{"compound": "Mn₂NiAuN", "space_group": "P4/mmm", "method": "DFT (r2SCAN)", "K_0 [GPa]": 157}